With rev-vdW-DF2 + harmonic transition-state theory, we obtain for inward migration of nitrogen at the Al/Ni-terminated (110) surface of NiAl (N coverage 10.0 nm⁻² (7 per cell), least strongly bound atom, lowest-energy subsurface site at depth ≤ 2.15 Å → lowest-energy site at depth 2.15–4.3 Å, others stay on the surface) (remark: not checked against measurements; the layer reconstructs the surface, and other reconstructions may be lower) a log₁₀ rate constant (s⁻¹) at 200 °C of 9.0, a log₁₀ rate constant (s⁻¹) at 300 °C of 9.7 and a log₁₀ rate constant (s⁻¹) at 400 °C of 10.2.
With HSE06 on r2SCAN+rVV10 geometries, we obtain for monoclinic (P21/c) Hf0.5Zr0.5O2 with Eu on 6.25% of the cation sites and compensating vacancies on 1.56% of the O sites (stress-free, one quasi-random Hf15Zr15Eu2O63 cell) (remark: not checked against measurements; 4f levels left out) a highest occupied state relative to that of the ferroelectric Pca2_1 phase (anion alignment) of 0.01 eV and a ΔE_CBM vs polar Pca21 phase (anion alignment) of 0.22 eV.
With r2SCAN+rVV10, we obtain for Si₂Cl₆* on rutile TiO₂(110) fluorinated with 5.2 on-top and 5.2 bridging F per nm² (0.87 intact molecules per nm²) (remark: not checked against measurements; depends on the slab's thickness; the surface is metastable, as it has a lower form; at best metastable, as a reacted form is lower in r2SCAN+rVV10) an adsorption energy, defined as E(adsorbate/surface) − E(surface) − E(free adsorbate) of -0.53 eV.
With r2SCAN on r2SCAN+rVV10 geometries, we obtain for a freestanding (010)-oriented Hf₀.₅Zr₀.₅O₂ thin film 3 cation layers thick, cut from the ferroelectric orthorhombic Pca2_1 phase (polar c axis, layer-by-layer Hf/Zr ordering, no adsorbates) (remark: not checked against measurements; it may have no barrier to the lower form; only metastable) a magnitude of the vacuum potential step across the slab of 0.21 eV.
Calculations on an O atom (bonded to 3 In; 3.71 Å from the defect) at an O vacancy with one H 2.0 Å away (charge -1; as H on metal; the missing O was bonded to 3 In; the metals nearest to the vacant site are In at 1.7 Å, In at 1.7 Å, In at 2.2 Å, Ga at 3.6 Å and Ga at 3.6 Å) in amorphous In-Ga-Zn oxide (In:Ga:Zn = 3:1:2) with r2SCAN (remark: not checked against measurements; a learned potential made the glass; metals trap two of the electrons, and in HSE06 such forms are almost never as stable as charge +1; without the cell's charged background, about 0.2 eV higher per unit of positive charge; with the core hole its sign may differ) yield an O 1s BE shift (initial state only) vs. mean O BE of the defect-free film of -0.40 eV and an initial-state O 1s core-level shift (CLS) from the same atom's binding energy in the pristine structure of 0.03 eV.
Calculations on a Ga atom (bonded to 4 O; to 5 O without the defect; 2.01 Å from the defect) at an O vacancy (charge +2; the missing O was bonded to 1 In and 2 Ga; nearest metals In at 1.9 Å, Ga at 2.0 Å, Ga at 2.6 Å, Ga at 2.7 Å and In at 3.3 Å) in a-InGaO (In:Ga = 1:5) with LAK on r2SCAN geometries (remark: such values missed their lab check; a learned potential made the glass; includes a lasting rearrangement of the glass) yield a nuclear quadrupole coupling constant C_Q of ⁷¹Ga of -9.0 MHz.
With LAK with a full core hole on r2SCAN geometries, we obtain for an O atom (neighbours Ga at 1.80 Å (which has 4 O), Ga at 1.87 Å (5 O), In at 2.19 Å (6 O); 2.49 Å from the defect) at an O vacancy (charge +2; the missing O was bonded to 2 In and 2 Ga; nearest metals In at 2.1 Å, Ga at 2.4 Å, Ga at 2.5 Å, In at 2.5 Å and Ga at 3.6 Å) in a-InGaO (In:Ga = 1:2) (smeared by 1 eV, energy axis anchored to the peak position measured for ZnO) (remark: not checked against measurements; a learned potential made the glass) a maximum cross-section σ_max of the 1st of 3 O K-edge absorption peaks of 0.98 Mb, an O K-edge XANES peak height (absolute cross section, 2nd of 3 peaks) of 0.99 Mb and a photoabsorption cross-section σ at the 3rd of 3 O K-edge peaks of 0.51 Mb.
With TASK, we obtain for a V_O–H pair near the SiO₂/GaN(11̄00) heterointerface (within non-crystalline SiO₂, 0.7 Å from interface no. 1) (remark: one site in one model; one charge is only metastable; the passivant doesn't stay bonded at the defect; its depth differs with its charge; the same calculation in HSE06 missed its lab check) a +2/+1 trap level above the GaN valence band edge of -0.74 eV.
With PBEsol, we obtain for the band of the rock of CH3 bonded to N (the 2nd highest in wavenumber of 3 such; 3 modes per cell) at the reacting site after the step La-O-H* + Hf(NMe2)4 → La-O-Hf(NMe2)3* + HNMe2 (earlier: LaCp3 binds at O-H and loses Cp as CpH, then H2O replaces the grafted group's Cp with OH, releasing CpH (twice)) on hydroxylated (101) face of α-cristobalite SiO₂ with 4.9 OH nm⁻² present as single silanols (1.6 nm² supercell) (remark: not checked against measurements; another conformer than in r2SCAN+rVV10; other bonds also changed, which the equation doesn't show; the product may have lower forms) an integrated IR absorption intensity per cell, polarised along the surface normal of 1.6 km/mol.
Calculations on the reaction Si-H* + BEt3 → Si-BEt2* + C2H6 (ligand exchange on a hydrogen-ended surface) on Si(100)-(2×1), with one H on each dimer atom (1.18 nm² cell) with HSE06-D3(BJ)//r2SCAN+rVV10 with a ωB97M-V cluster correction (remark: not checked against measurements) yield an energy change on reactant adsorption (adsorbed minus separated) of -0.55 eV, a reaction energy after byproduct desorption, relative to the separated reactants of -0.27 eV, an energy of the adsorbed products relative to the separated reactants, prior to desorption of -0.48 eV and a ΔE_des (gaseous product) of 0.21 eV.
Calculations on an N atom (bonded to 3 Si at 1.72 to 1.84 Å; 5.0 Å from the defect's centre; 2.9 Å into the amorphous Si3N4 from the other interface) at an N vacancy (charge +1; 4.2 Å into the amorphous Si3N4 from the interface) in a stack of Si₃N₄/Si(111) with HSE06 ΔSCF (remark: atoms' shifts narrowly missed their lab check; one small model of the interface; atoms move off their sites) yield a ΔE_B(N 1s) relative to the same atom in the defect-free system of 3.71 eV.
Calculations on the reaction Hf(CpH)(NH2)Cl2* → Hf(CpH)(NH2)Cl* + Cl* on Hf/N-terminated HfN(100) with RPBE//rev-vdW-DF2 (remark: this method puts whole depositions too far uphill) yield a reaction energy E_rxn, non-interacting separate adsorbates of -0.19 eV.
Calculations on two GaSe-type Ga₂SeTe layers, Te-Ga-Ga-Se (from the bottom) on Se-Ga-Ga-Te (from the bottom), AbbA BccB stacked (bottom-up stacking notation, uppercase anions) with HSE06 on r2SCAN+rVV10 geometries (remark: not checked against measurements) yield a computed band gap E_g of 1.9 eV.
With r2SCAN+rVV10//rev-vdW-DF2, we obtain for the reaction Si2Cl6* → 2 SiCl3* on Co/Si-terminated CoSi(100) precovered with 1.3 iPr-amd per nm² (1.56 nm² cell, iPr-amd: N,N'-diisopropylacetamidinate) (remark: the same calculation in rev-vdW-DF2 missed its lab check on clean surfaces' barriers; only an estimate, as no saddle converged; the slab's lower magnetic state isn't used; the clean surface's cell may differ in width) a difference in gas-referenced transition-state energy between the covered and clean surfaces (covered − clean) of 0.48 eV.
With r2SCAN ΔSCF on r2SCAN+rVV10 geometries, we obtain for a C atom (in C8H13Pt; bonded to H, 2 C and Pt) of reacted Pt(MeCp)Me3 (split into C8H13Pt (on Ge and Si) and CH3 (on Si)) on clean, dimerized Si₀.₅Ge₀.₅(100) with p(2x2) dimer buckling (adsorbed at a surface density of 0.82 × 10¹⁴ per cm²) (remark: not checked against measurements; one random arrangement of the alloy; other products may be lower; less sure, as electrons probably drifted into a level that the hole pulls down) a core-level C 1s binding-energy shift (relative to C bonded to H, 2 C and Pt in gaseous Pt(MeCp)Me3, C-C 1.43 Å, C-Pt 2.33 Å) of -0.71 eV and a final-state (screening) part of the C 1s shift (relative to C bonded to H, 2 C and Pt in gaseous Pt(MeCp)Me3, C-C 1.43 Å, C-Pt 2.33 Å) of -1.69 eV.
With r2SCAN, we obtain for an O atom (bonded to 3 Ga; 3.77 Å from the defect) at interstitial H (charge -1; as a hydroxyl; nearest metals Ga at 2.4 Å, Zn at 2.7 Å, Ga at 2.7 Å, Ga at 3.0 Å and Zn at 3.1 Å) in a-GaZnO (Ga:Zn = 2:1) (remark: not checked against measurements; a learned potential made the glass; metals trap two of the electrons; without the cell's charged background, about 0.2 eV higher per unit of positive charge; with the core hole its sign may differ) an O 1s BE shift (initial state only) vs. mean O BE of the defect-free film of -0.41 eV and an initial-state O 1s core-level shift (CLS) from the same atom's binding energy in the pristine structure of -0.77 eV.
Calculations on a single TiOF₂ sheet adopting the NbOI₂ crystal structure (with no polar displacement, on its own relaxed lattice) with PBEsol (remark: not checked against measurements; the polar form is unstable) yield an energy referenced to the polar configuration of 112.48 meV per 8-atom cell.
With r2SCAN, we obtain for RuAl [Pm3̄m] (under [210] uniaxial tensile stress) a Young's modulus E in the linear elastic regime of 279 GPa.
Calculations on gaseous MoCl(NCMe)2 (name: bis(acetonitrile)chloromolybdenum) with G0W0@ωB97X-D3(BJ)//ωB97X-D3(BJ) (remark: not checked against measurements) yield a negative of the energy of occupied level 1 relative to vacuum, counted from the highest, degenerate levels grouped of 7.8 eV, a negative of the energy of occupied level 2 relative to vacuum, counted from the highest, degenerate levels grouped of 8.8 eV, a negative of the energy of occupied level 3 relative to vacuum, counted from the highest, degenerate levels grouped of 9.0 eV, a negative of the energy of occupied level 4 relative to vacuum, counted from the highest, degenerate levels grouped of 9.1 eV, a negative of the energy of occupied level 5 relative to vacuum, counted from the highest, degenerate levels grouped of 11.4 eV and a negative of the energy of occupied level 6 relative to vacuum, counted from the highest, degenerate levels grouped of 11.6 eV.
Calculations on the gas-phase dissociative ionization e⁻ + ZrCl2(OMe)2 → ZrCl2(OMe)⁺ + OCH3 + 2 e⁻ with CCSD(T)//ωB97X-D3(BJ) (remark: not checked against measurements) yield a 0 K thermochemical limit for the reaction of 12.21 eV.
With ωB97M-V/SMD//B3LYP-D4, we obtain for the intermediate of HF/H₃O⁺-mediated Si-N bond scission in SiF₃-NHSi(CH₃)₃, a cluster model of SiCN, in aqueous solution (3 further explicit waters, etchant at 1 mol/L, its parts already together, associative path; at this point: adduct) a Si–N(leaving group) Wiberg bond index of 0.51, an IAO net charge q(Si) of the central atom of 2.06 e and an IAO charge on the leaving N of -0.94 e.
With r2SCAN, we obtain for a Zn atom (neighbours O at 1.91, 1.94, 1.97 and 2.47 Å; nearest metal Ga at 2.80 Å; 2.73 Å from the defect) at an O vacancy (charge +2; the missing O was bonded to 2 Ga and 1 Zn; nearest metals Ga at 2.0 Å, Ga at 2.4 Å, Zn at 2.7 Å, Ga at 3.5 Å and Ga at 3.7 Å) in a-GaZnO (Ga:Zn = 1:1) (remark: such values missed their lab check; a learned potential made the glass) a zinc-67 quadrupolar coupling C_Q of 38.4 MHz and an asymmetry η_Q of the quadrupole coupling tensor of 0.47.
With ωB97M-V/SMD//B3LYP-D4, we obtain for the fifth intermediate in the aqueous cleavage of the Si-N bond of Si(NHSiH3)F2-NHSiH3 (a cluster model of silicon nitride) by HF with HCl (3 further explicit waters, etchant at 1 mol/L, its parts already together, associative path; at this point: adduct) a Si–N(leaving group) Wiberg bond index of 0.45, an IAO net charge q(Si) of the central atom of 1.91 e, an IAO charge on the leaving N of -0.92 e and a Wiberg bond order (WBO) of the new silicon–oxygen bond of 0.54.
Calculations on F on O's site next to N on O's site in cubic Y2O3 [Ia-3] (charge -1, spin 1/2, about C1 symmetry, nucleus: O with 4 Y at 2.21 to 2.30 Å, 4.56 Å from the atom with the most spin) with PBEsol on HSE06 geometries (remark: this charge is never the stable one) yield a ¹⁷O hyperfine coupling (A_xx + A_yy + A_zz)/3 of -13.8 MHz, a uniaxial hyperfine constant b of the oxygen-17 nucleus (A∥ = a + 2b) of -2.89 MHz and a ∫(ρ↑ − ρ↓) dV over the atom's Voronoi cell of 0.060 electrons.